Simulation summary

hydroxylated SiO2(101) in the α-cristobalite phase with 4.9 single (Q³) silanol sites per nm², inhibitor layer of (dimethylamino)trimethylsilane (bound by SiMe3(NMe2) + H* → SiC3H9* + C2H7N), lateral cell area 1.63 nm², 0.6 molecules per square nanometre / r2SCAN+rVV10 / vdW surface coverage fraction: 0.20 / diameter of the widest gap between adsorbed molecules: 10.2 Å / mean top-atom height of the adsorbed molecules above the surface: 3.3 Å
SiH3(NEt2) adsorbed on TiN(111), with a full layer of NH in the places of the next N, not dissociated, surface concentration 1.08E14 cm-2 / rev-vdW-DF2 (remark: not checked against measurements; an idealized termination) / E_ads (negative for stable adsorption): -0.52 eV
(O2)_i in low-density a-InGaZnO4 (ρ = 4.75 g cm⁻³), E_F = E_CBM, with respect to O2(g), site bordering a void, geometry at charge 0: spin-triplet O2, both O atoms without metal bonds / r2SCAN meta-GGA (remark: a learned potential made the glass; not checked against measurements, and a related check on crystals missed; without dispersion; one site in one model) / defect formation energy, q = 0: -0.16 eV
bare Ru(0001) surface, reaction Ru(EtCp)2 → C14H17Ru* + H* (by C-H scission; Ru(EtCp)2 = bis(ethylcyclopentadienyl)ruthenium) at a full inhibitor layer of acetylacetone (enol) (bound by Hacac → C5H7O2* + ½ H2; 2.5 per nm²), less one molecule per cell,, cell footprint 1.57 nm², gas pressure set to 10 Pa / transition-state theory on r2SCAN+rVV10 (remark: not checked against measurements; with estimated vibrations) / E_a(from adsorbed state, 250 °C) in the Arrhenius rate law: 0.36 eV / log10 of the attempt frequency for reaction from the adsorbed state in s⁻¹ at 250 °C: 12.8 / log10 of the rate constant from the adsorbed state in s⁻¹ at 250 °C: 9.3 / log10 of the backward rate constant (s⁻¹) at 250 °C: 6.5 / log10 of the reactive sticking coefficient at 250 °C: -0.1
β-Ga2O3 [C2/m], C_i, net magnetization 1 μB (q = +1), 0 μB (q = 0), metastable geometry for q = +1 / HSE06 hybrid DFT (remark: one charge is never the lowest (negative U); the host also self-traps holes; such barriers missed their lab check, and real ones can be far lower) / hole capture barrier E_b (classical, CCD, initial charge state q = 0): 0.69 eV / hole capture barrier from Marcus theory (initial charge state 0): 0.49 eV
reaction Ti(CH3)* → Ti* + CH3* on Si-terminated C49-TiSi2(021) (axes a < c < b) / harmonic transition-state theory on RPBE//rev-vdW-DF2 / log10 of the forward rate constant in s⁻¹ at 200 °C: -0.4 / log10 of the forward rate constant in s⁻¹ at 300 °C: 1.9 / log10 of the forward rate constant in s⁻¹ at 400 °C: 3.5 / log10(k_rev/s⁻¹) at 300 °C, per site at unit coverages: 0.2
freestanding (100)-oriented nonpolar Pbcn ZrO2 thin film with a thickness of 8 cation layers, indices based on a 5.0 × 5.6 × 5.2 Å unit cell, bare surfaces / PBEsol on r2SCAN+rVV10 geometries (remark: not checked against measurements; the Pbcn crystal isn't quite a minimum; it may have no barrier to the lower form; only metastable) / E_surf (mean of both faces): 1.76 J/m2 / E_rel (reference: bulk monoclinic P21/c): 559.5 meV per cation / absolute value of the vacuum-level discontinuity across the film: 0.00 eV
sinoite (Si2N2O), H_i–V_Si center, charge -3, C1 symmetry, atom: the defect's H, with 1 O as neighbours / r2SCAN meta-GGA / largest eigenvalue of the on-site force-constant matrix (all other atoms held fixed): 34.3 eV/Å² / intermediate principal value of the onsite force-constant tensor Φ_ii (all other atoms clamped): 3.59 eV/Å² / on-site force constant along the softest direction (all other atoms fixed): 1.33 eV/Å² / decrease in harmonic zero-point energy on replacing hydrogen with deuterium: 81 meV